We ran DFT-PBEsol on the (10-10) VInC2 surface (space group #186) (film thickness 8.9 Å) and found that its ionisation energy is 4.93 eV.
We ran LAK on the (100) surface of NaZnP (space group P4/nmm) (12.0 Å film) and found that its ionisation energy is 3.96 eV.
Experimentally, GaN (P63mc) has an ionisation energy of 7.5 eV (p-type; sum of electron affinity and band gap). When the (10-10) GaN surface (film thickness 11.0 Å) is calculated with DFT (LDA), the ionisation energy is 5.94 eV.
When SnO2 (P42/mnm) is measured, the ionisation energy is 7.9 eV. When the (0001) SnO2 surface (space group #154) (film thickness 12.8 Å) is calculated with DFT-PBE, the ionisation energy is 7.36 eV.